Simulation summary

Task: estimate the DD-PBE0 + transition-state theory with r2SCAN prefactors result for hydrogen interstitial (H_i) in a-In-Ga-Zn-O with In:Ga:Zn = 3:1:2 (remark: a learned potential made the glass; the activation energy is too high, to judge by measurements).
Answer: std. dev. over samples of the defect's diffusion activation energy, q = +1, 100–400 °C 0.18 eV

Q: What does r2SCAN + transition-state theory give for interstitial H in amorphous In-Si oxide (In:Si = 14:1) (remark: a learned potential made the glass; the activation energy is too high, to judge by measurements on In-Ga-Zn oxides)?
A: The std. dev. over samples of the defect's diffusion activation energy, q = +1, 100–400 °C is 0.15 eV.